First-principles data

crystal & space group & case & functional & remark & result \\
\hline
the gas-phase dissociative ionization e⁻ + Ru(allyl)I(CO)3 → Ru(allyl)I(CO)2 + CO⁺ + 2 e⁻ & - & - & ωB97M-V//ωB97X-D3(BJ) & not checked against measurements & E_th (thermochemical, 0 K) 15.56 eV \\
amorphous InGaZnO4 with a surface OH density of 6.9 nm⁻² & - & C atom (bonded to 3 H and Al; C-Al 1.95 Å) of intact adsorbed AlMe2Cl, at a coverage of 0.86/nm² & PBEsol ΔSCF on r2SCAN+rVV10 geometries & its lab check passed, but had no case like this; one small patch, and a learned potential made the glass; the surface is metastable, as it has a lower form; a bond of the surface opens & binding energy E_b of the carbon 1s level with respect to the vacuum level of the surface without adsorbates (calibrated to one measured line) 288.22 eV \\
diamond cubic Si & Fd-3m & Ni substitutional, charge +1, spin 1/2, about C3v symmetry, nucleus: Si with 1 Ni at 2.28 Å and 3 Si at 2.36 Å, 2.28 Å from the atom with the most spin & PBEsol on HSE06 geometries & sensitive to the k-mesh; the isotropic part lacks core polarization & ²⁹Si Fermi contact term -74.4 MHz; A_dip(²⁹Si) (A∥ = A_iso + 2A_dip) -21.7 MHz \\
substitutional F on the O site in amorphous In-Zn-O (In:Zn = 2:1) & - & O site with original O–In bond lengths of 2.05, 2.10, 2.20 and 2.34 Å, E_F at the CBM, referenced to ½F2 and ½O2 & DD-PBE0 & a learned potential made the glass; not checked against measurements; one site in one model & formation energy in charge state +1 -1.86 eV \\